Simulation summary

gaseous MoO2(acac), name: (acetylacetonato)dioxomolybdenum
functional: G0W0@ωB97X-D3(BJ)//ωB97X-D3(BJ)
remark: not checked against measurements
binding energy of occupied level 1, counted from the highest, with levels of like energy grouped: 7.8 eV
binding energy of occupied level 2, counted from the highest, with levels of like energy grouped: 9.9 eV
binding energy of occupied level 3, counted from the highest, with levels of like energy grouped: 10.4 eV
binding energy of occupied level 4, counted from the highest, with levels of like energy grouped: 10.8 eV
binding energy of occupied level 5, counted from the highest, with levels of like energy grouped: 11.1 eV
binding energy of occupied level 6, counted from the highest, with levels of like energy grouped: 11.5 eV

gaseous Si(CF3), name: (trifluoromethyl)silicon
functional: G0W0@ωB97X-D3(BJ)//ωB97X-D3(BJ)
remark: not checked against measurements
binding energy of occupied level 1, counted from the highest, with levels of like energy grouped: 8.6 eV
binding energy of occupied level 2, counted from the highest, with levels of like energy grouped: 10.8 eV
binding energy of occupied level 3, counted from the highest, with levels of like energy grouped: 11.2 eV
binding energy of occupied level 4, counted from the highest, with levels of like energy grouped: 14.8 eV
binding energy of occupied level 5, counted from the highest, with levels of like energy grouped: 15.1 eV
binding energy of occupied level 6, counted from the highest, with levels of like energy grouped: 15.6 eV